## MgRuGe (I4mm, tetragonal)
DFT-r2SCAN results
shortest Ru–Ge distance: 2.52 Å
shortest Mg–Ru distance: 2.79 Å

## Rb2Pt3US6 (Fmmm, orthorhombic)
DFT-r2SCAN results
shortest Pt–S distance: 2.35 Å
shortest U–S distance: 2.74 Å
shortest Rb–S distance: 3.31 Å

## V3W3Mo (P-1, triclinic)
DFT-r2SCAN results
shortest V–Mo distance: 2.63 Å
shortest V–W distance: 2.64 Å
NN W–W separation: 2.66 Å

## Y4Ir7Si6 (Im-3m, cubic)
DFT-r2SCAN results
shortest Ir–Si distance: 2.50 Å
shortest Y–Ir distance: 2.92 Å

## C13H18ClNO2S (P-1)
r2SCAN+rVV10 results
shortest H–N distance: 1.02 Å
shortest C–H distance: 1.08 Å
NN C–C separation: 1.38 Å
shortest O–S distance: 1.44 Å
shortest C–Cl distance: 1.82 Å

## Sr6Ag2Al (Fmmm, orthorhombic)
DFT-r2SCAN results
shortest Sr–Ag distance: 3.32 Å
shortest Sr–Al distance: 3.41 Å

## Ho7FeI12 (R-3, rhombohedral)
r2SCAN+rVV10 results
shortest Ho–Fe distance: 2.57 Å
shortest Ho–I distance: 3.01 Å

## Ba2CoIr (R3m, rhombohedral)
r2SCAN+rVV10 results
shortest Co–Ir distance: 2.44 Å
shortest Ba–Co distance: 3.26 Å
shortest Ba–Ir distance: 3.26 Å

## LuRe2 (P6_3/mmc, hexagonal)
DFT-r2SCAN results
NN Re–Re separation: 2.60 Å
shortest Lu–Re distance: 3.10 Å

## KIBr4 (I4/mcm, tetragonal)
r2SCAN+rVV10 results
shortest I–Br distance: 2.69 Å
shortest K–Br distance: 3.31 Å

## Na3MnCr3O8 (R-3m, rhombohedral)
r2SCAN+U results
shortest Mn–O distance: 1.92 Å
shortest Cr–O distance: 2.00 Å
shortest Na–O distance: 2.35 Å

## BaPd6Sb4 (P-6m2, hexagonal)
DFT-r2SCAN results
shortest Pd–Sb distance: 2.68 Å
shortest Ba–Sb distance: 3.37 Å

## BaAu4Si (Cmcm)
DFT-r2SCAN results
shortest Au–Si distance: 2.52 Å
shortest Ba–Au distance: 3.21 Å

## Ag4GaAl8 (Pm, monoclinic)
DFT-r2SCAN results
shortest Ga–Al distance: 2.64 Å
shortest Ag–Al distance: 2.70 Å
NN Al–Al separation: 2.73 Å

## Ni(NO3)2 (Pa-3, cubic)
r2SCAN+U results
shortest N–O distance: 1.25 Å
shortest Ni–O distance: 2.07 Å

## TaCoNiGa (F-43m, cubic)
DFT-r2SCAN results
shortest Co–Ga distance: 2.57 Å
shortest Ta–Ni distance: 2.57 Å